Calculated properties

formula, symmetry, system, functional, remark, result
Li2CrInO4, C2/m, -, PBEsol+DMFT, -, largest lasting moment of a d shell in the paramagnet 2.926 μB; largest instantaneous moment of a d shell 3.063 μB
infinite-layer SrCuO2, "P4/mmm, No. 123", uniaxially strained by +0.75% along [100], PBEsol+DMFT, -, largest lasting moment of a d shell in the paramagnet 0.149 μB; largest instantaneous moment of a d shell 0.746 μB; mass enhancement of the quasiparticles 1.553
Rh3P3I5F, "P31m, No. 157", -, PBEsol+DMFT, -, largest lasting moment of a d shell in the paramagnet 0.000 μB; largest instantaneous moment of a d shell 1.171 μB
CuMnAs, "P4/nmm, No. 129", -3% (001) biaxial strain, PBEsol+DMFT, not the ground state, largest lasting moment of a d shell in the paramagnet 2.551 μB; largest instantaneous moment of a d shell 2.955 μB